Computed values

r2SCAN meta-GGA predicts that an O atom (bonded to 4 In; 2.68 Å from the defect) at an O vacancy (charge 0; the missing O was bonded to 4 In; nearest metals In at 1.7 Å, In at 2.1 Å, In at 2.2 Å, In at 2.4 Å and Ga at 3.4 Å) in amorphous In-Ga-Zn-O (In:Ga:Zn = 3:1:2) (remark: not checked against measurements; a learned potential made the glass; includes a lasting rearrangement of the glass; with the core hole its sign may differ) has an O 1s binding energy shift in the initial-state approximation, relative to the O mean in the pristine film of 0.38 eV and an O 1s binding energy shift in the initial-state approximation, relative to the same atom without the defect of -0.20 eV.